DFT results

Formula	Symmetry	Method	Remark	ΔE$_{mix}$ vs. Cmcm SnSe and Cmcm SnS [meV per atom]
ordered SnSe$_{0.75}$S$_{0.25}$	Cm, No. 8	DFT (LDA)	doubtful: it includes the strain energy of another functional's geometry	5.196